Simulation summary

We ran PBEsol on tetragonal ScIrPdB2 (scandium iridium palladium boride) (I-4m2) (remark: without LO-TO splitting) and found that its top optical phonon is 664 cm⁻¹.